According to r²SCAN+rVV10, hexagonal BaCdOSe (P6$_3$mc) has an n-type DOS effective mass of 0.24 m₀, a N$_c$ at room temperature of 2.9e+18 cm⁻³, a ΔE to next CB of 0.49 eV, a hole mass of 1.2 m₀, a m*$_{DOS}$,h of 1.9 m₀ and an effective valence band density of states (300 K) of 6.3e+19 cm⁻³.